* orthorhombic SrY2O4 (strontium yttrium oxide) (Cmcm): the RPA on formation and cohesion (on PBEsol's orbitals) compound formation energy from RPA total energies -3.60 eV atom⁻¹, atomisation energy per atom within the random phase approximation (RPA) 6.34 eV atom⁻¹
* orthorhombic LiBaYSe3 (Cmcm): r²SCAN+rVV10 average volume per atom 26.2 Å³/atom
* rhombohedral Y2O3 (yttrium oxide) (R-3c): hybrid DFT (HSE06) calculated minimum direct band gap 6.16 eV [measured: Y2O3 (Ia-3): band gap 5.5 eV]
* Cu2ZnSiTe4 (Pc): DFT (r2SCAN) average volume per atom 26.6 Å³/atom
* spinel CuCr2Te4: DFT (PBE) crystal density 6.39 g/cc, signed distance to the hull of all other phases (positive above) -30 meV per atom, cohesive energy E_c 3.27 eV atom⁻¹, density of states at the Fermi level 0.40 per eV per atom [measured: density 6.67 g/cm³ (spinel)]
* tetragonal CaCo2Ge2 (I4/mmm): DFT (r2SCAN) average volume per atom 15.9 Å³/atom
* monoclinic Na2CuFe3O8 (C2/m): DFT (r2SCAN) (remark: the magnetic order is undecided) net magnetization 0.36 μ_B/atom
* orthorhombic ScSbSe2S (Pnma): r²SCAN+rVV10 heat of formation -1.15 eV atom⁻¹